Computed values

Crystal	System	Method	Remark	298 K enthalpy referenced to the isolated reactants [kJ mol⁻¹]
the product complex of the gas-phase protolysis Rh(CH2CHCH2)3 + HI → Rh(CH2CHCH2)2I + CH3CHCH2	singlet	PW6B95-D3(BJ)//ωB97X-D3(BJ)	not checked against measurements	-135.8
the reactant complex of the gas-phase protolysis TaF5 + CH3OH → Ta(CH3O)F4 + HF	singlet	ωB97M-V//ωB97X-D3(BJ)	not checked against measurements	-108.5